{"formula": "Ti2HfPb3O9", "sg": "P4mm, no. 99", "xc": "PBE", "electron effective mass [m₀]": 0.97}
{"formula": "SnHfS4", "case": "freestanding sheet", "xc": "optB88-vdW", "remark": "doubtful: it includes the strain energy of another functional's geometry", "formation energy [eV/atom]": -1.07}
{"formula": "HfSi2N4", "sg": "Pm, no. 6", "case": "uniaxial strain ε = -1% along [010]", "xc": "LDA", "longest Si–neighbour distance in the first coordination sphere [Å]": 1.825, "avg. transverse strain ε_T [%]": 0.232}
{"formula": "W2Ag", "sg": "Fmmm", "xc": "PBEsol", "remark": "without LO-TO splitting", "top zone-centre optical mode [cm^-1]": 182}
{"formula": "ordered InP0.625As0.375", "sg": "Pm, no. 6", "xc": "r²SCAN", "remark": "doubtful: it includes the strain energy of another functional's geometry", "formation energy [eV/atom]": -0.36}
{"formula": "ordered Cd0.5Zn0.5S", "sg": "P3m1, no. 156", "xc": "HSE06", "calculated E_g^dir [eV]": 2.439}
{"formula": "B2 RuTi", "sg": "Pm-3m, no. 221", "case": "-1.6% biaxial strain parallel to (110)", "xc": "r²SCAN", "lowest ω_opt(Γ) (< 0 if imaginary) [cm^-1]": 228.7}
{"formula": "NiMnP", "sg": "P-62m, no. 189", "case": "+1.6% biaxial strain parallel to (0001)", "xc": "PBE+rVV10L", "net magnetization [μB per atom]": 0.79}
{"formula": "Sr3AsSb", "sg": "Pm-3m", "case": "at 1 GPa", "xc": "PBEsol", "a-axis lattice constant [Å]": 5.700, "density [g/cm³]": 4.121, "average distance from each atom to its closest neighbor [Å]": 3.086, "shortest bond length from Sb to its first coordination sphere [Å]": 4.030, "longest Sb–neighbour distance in the first coordination sphere [Å]": 4.030, "volumetric strain [%]": -2.915}
{"formula": "NbTaPdS6", "case": "freestanding sheet, +6% uniaxial strain along the shortest lattice vector", "xc": "PBE", "transverse in-plane strain ε_trans [%]": -0.809}
{"formula": "Cu2NiNb", "sg": "F-43m, no. 216", "xc": "PET-OMat-S (machine-learned potential)", "volume per atom [A^3/atom]": 13.2}
{"formula": "TaAlSr2O6", "sg": "R-3, no. 148", "xc": "r²SCAN", "calculated E_g^dir [eV]": 4.177}
{"formula": "Ga4Al4N7As", "sg": "Pm", "case": "+1.6% uniaxial strain along [100]", "xc": "PBE", "volume per atom [A^3/atom]": 12.6}
{"formula": "AlIn5P6", "sg": "Cm, no. 8", "xc": "r2SCAN+D3(BJ)", "remark": "doubtful: it includes the strain energy of another functional's geometry", "formation energy [eV/atom]": -0.41}
{"formula": "CuCoFe2", "sg": "Pmmm, no. 47", "xc": "PET-OMat-S (machine-learned potential)", "volume per atom [A^3/atom]": 11.4}
{"formula": "SnHg4Se5", "sg": "I4/mmm, no. 139", "xc": "PBEsol", "volume per atom [A^3/atom]": 23.5}